1. reaction Ir(acac)3* → Ir(CH3C(O)CC(CH3)O)(acac)2* + H* on Ir(111) precovered with 3.7 NH per nm², 1.61 nm² cell, acac: acetylacetonate: rev-vdW-DF2 (remark: this method missed its lab check on clean surfaces' barriers; the layer rearranges into a higher form than its reference, and a lower one may exist; the search may have missed a lower arrangement of the layer; any barrier to entering the layer is left out) energy of the transition state relative to the gas-phase reactant -0.60 eV
2. gas-phase DEA reaction SiOF(OH) + e⁻ → SiO(OH) + F⁻: r2SCAN-D4//ωB97X-D3(BJ) (remark: not checked against measurements) thermochemical threshold energy at 0 K 2.88 eV